First-principles data

optB88-vdW//rev-vdW-DF2 run on SiH3I* on Cu(111) (remark: the same calculation in rev-vdW-DF2 missed its lab check) finished: binding energy to the surface (negative if bound) = -0.52 eV, formation energy taking SiH4(g), HI(g) and H2(g) as reference states = -1.19 eV